First-principles data

Zr6CN3 (R3), neutral carbon antisite on the nitrogen site (C_{N}) (site 3 of 3), 30-atom supercell by DFT (PBE) -> mean outward shift of the defect site's first shell of neighbours 0.015 Å, largest shift of a host atom 0.025 Å
YSc2In3N6 (Cm), neutral yttrium antisite on the scandium site (Y_{Sc}) (site 1 of 2), 24-atom supercell by DFT (PBE) -> mean outward shift of the defect site's first shell of neighbours 0.067 Å, largest shift of a host atom 0.072 Å
HfTiC2 (R-3m), neutral vacant hafnium site (Va_{Hf}), 28-atom supercell by DFT-LDA -> mean outward shift of the defect site's first shell of neighbours 0.067 Å, largest shift of a host atom 0.069 Å
SnGe (F-43m), neutral Sn-on-Ge antisite, 32-atom cell by DFT (PBE) -> mean outward shift of the defect site's first shell of neighbours 0.127 Å, largest shift of a host atom 0.127 Å
hexagonal CsNiF3 (P63/mmc), neutral Cs vacancy, 30-atom cell by DFT (PBEsol) -> mean outward shift of the defect site's first shell of neighbours 0.049 Å, largest shift of a host atom 0.065 Å
FePt2Hg (P4/mmm), neutral vacant mercury site (Va_{Hg}), 32-atom supercell by DFT (PBE) -> mean outward shift of the defect site's first shell of neighbours -0.097 Å, largest shift of a host atom 0.317 Å
Mn6InGaC2 (Fm-3m), neutral vacant gallium site (Va_{Ga}), 40-atom supercell by DFT (PBEsol) -> mean outward shift of the defect site's first shell of neighbours 0.122 Å, largest shift of a host atom 0.122 Å
Li5TiP3 (P-1), neutral Li-on-Ti antisite, 36-atom cell by DFT (PBEsol) -> mean outward shift of the defect site's first shell of neighbours 0.212 Å, largest shift of a host atom 0.236 Å
HfPtSi (Pnma), neutral silicon antisite on the platinum site (Si_{Pt}), 24-atom supercell by DFT (PBE) -> mean outward shift of the defect site's first shell of neighbours -0.015 Å, largest shift of a host atom 0.227 Å
Sn2SiGeO8 (Immm), neutral vacant oxygen site (Va_{O}) (next to 1 Si and 2 Sn), 24-atom supercell by DFT (PBEsol) -> mean outward shift of the defect site's first shell of neighbours -0.065 Å, largest shift of a host atom 0.185 Å
TiSiTaC3 (Imm2), neutral vacant carbon site (Va_{C}) (next to 2 Si and 2 Ta), 30-atom supercell by DFT (PBE) -> mean outward shift of the defect site's first shell of neighbours -0.032 Å, largest shift of a host atom 0.168 Å
rhombohedral BiFeO3, neutral vacant bismuth site (Va_{Bi}), 30-atom supercell by DFT (PBE) -> mean outward shift of the defect site's first shell of neighbours 0.251 Å, largest shift of a host atom 0.370 Å
InGaAl2O6 (R3), neutral vacant aluminum site (Va_{Al}) (site 2 of 2), 40-atom supercell by DFT (PBEsol) -> mean outward shift of the defect site's first shell of neighbours 0.213 Å, largest shift of a host atom 0.360 Å
In3NPSb (P3m1), neutral vacant phosphorus site (Va_{P}), 24-atom supercell by DFT (PBEsol) -> mean outward shift of the defect site's first shell of neighbours -0.379 Å, largest shift of a host atom 0.438 Å
Al5As2Sb3 (I-4m2), neutral As vacancy, 30-atom cell by DFT (PBEsol) -> mean outward shift of the defect site's first shell of neighbours -0.352 Å, largest shift of a host atom 0.458 Å
zinc-blende GaP, neutral vacant gallium site (Va_{Ga}), 32-atom supercell by DFT (PBE) -> mean outward shift of the defect site's first shell of neighbours -0.103 Å, largest shift of a host atom 0.103 Å
Ga3AlSb4 (R3m), neutral vacant antimony site (Va_{Sb}) (site 4 of 4), 32-atom supercell by DFT-LDA -> mean outward shift of the defect site's first shell of neighbours -0.417 Å
HfTi2NbSi8 (Pm), neutral vacant silicon site (Va_{Si}) (site 7 of 8), 24-atom supercell by r2SCAN meta-GGA -> mean outward shift of the defect site's first shell of neighbours -0.010 Å, largest shift of a host atom 0.106 Å
C15 HfCo2 (Fd-3m), neutral vacant hafnium site (Va_{Hf}), 24-atom supercell by DFT (PBE) -> mean outward shift of the defect site's first shell of neighbours -0.043 Å, largest shift of a host atom 0.463 Å
WMo2Si6 (C222), neutral Mo vacancy, 36-atom cell by DFT-LDA -> mean outward shift of the defect site's first shell of neighbours -0.071 Å, largest shift of a host atom 0.112 Å
Hf2TiVO8 (P2/m), neutral vacant oxygen site (Va_{O}) (next to 2 Hf and 1 V), 24-atom supercell by DFT (PBEsol) -> mean outward shift of the defect site's first shell of neighbours 0.076 Å, largest shift of a host atom 0.159 Å
PbSiGe2 (P3m1), neutral lead antisite on the germanium site (Pb_{Ge}) (next to 3 Ge and 1 Si), 36-atom supercell by DFT (PBEsol) -> mean outward shift of the defect site's first shell of neighbours 0.189 Å, largest shift of a host atom 0.213 Å
Ti2NbMoN4 (P3m1), neutral niobium antisite on the titanium site (Nb_{Ti}) (site 1 of 2), 32-atom supercell by DFT (PBEsol) -> mean outward shift of the defect site's first shell of neighbours 0.020 Å, largest shift of a host atom 0.035 Å
W2MoN3 (P-6m2), neutral Mo vacancy, 24-atom cell by DFT (PBEsol) -> mean outward shift of the defect site's first shell of neighbours 0.015 Å, largest shift of a host atom 0.085 Å